Computed values

hydroxylated bixbyite In2O3(111) surface with 3.4 bridging OH groups per nm², Zr atom (in C9H17N2Zr; bonded to 2 N and 5 C, and to O of the surface) of the adsorbed product of the step O-H* + ZrCp(NMe2)3 → O-Zr(C5H5)(NMe2)2* + HNMe2, adsorbed at an areal density of 0.56/nm²
functional: r²SCAN ΔSCF on r²SCAN+rVV10 geometries
remark: its lab check passed, but had no case like this; its calibration, in a metal, may not carry over; the product may have lower forms; less sure for a transition metal in a compound
Zr 3d5/2 BE (vs. E_vac of the adsorbate-free surface, one-point calibration to experiment): 185.44 eV

hydroxylated m-ZrO2(001) at a bridging OH coverage of 7.5 nm⁻², surface Zr atom (bonded to 6 O, and to O of the adsorbate; 1.1 Å below the adsorbate-free surface's top heavy atom) beside the adsorbed product of the step O-H* + Ti(OiPr)4 → O-Ti(OiPr)3* + iPrOH, adsorbed at an areal density of 0.93/nm²
functional: r²SCAN ΔSCF on r²SCAN+rVV10 geometries
remark: its lab check passed, but had no case like this; its calibration, in a metal, may not carry over; the product may have lower forms; less sure for a transition metal in a compound
Zr 3d5/2 BE (vs. E_vac of the adsorbate-free surface, one-point calibration to experiment): 186.50 eV